Computed values

formula & space group & case & theory & remark & nearest-neighbor Er-Si distance (charge state +1) [Å] & off-center displacement of Er (charge state +1) [Å] & nearest-neighbor Er-Si distance (charge state 0) [Å] & off-center displacement of Er (charge state 0) [Å] & nearest-neighbor Er-Si distance (charge state -1) [Å] & off-center displacement of Er (charge state -1) [Å] \\
\hline
diamond cubic Si & - & substitutional erbium (ErSi) & HSE06 & - & 2.68 & 1.02 & 2.69 & 1.00 & 2.72 & 1.00 \\
GeSi3 & P-4m2 & Er on Ge's site, an ordered alloy & HSE06 & this charge state isn't settled & 2.69 & 0.93 & 2.73 & 0.84 & 2.76 & 0.93 \\